Task: estimate the HSE result for hexagonal BaSi2 in P6/mmm, #191 (-1% uniaxial strain parallel to [11-20]).
Answer: minimum optical phonon frequency ω_min at the Γ point (imaginary modes negative) -117.3 1/cm

Task: estimate the GGA-PBEsol result for rhombohedral In7N2P4As in R3m, #160.
Answer: minimum optical phonon frequency ω_min at the Γ point (imaginary modes negative) 27.52 1/cm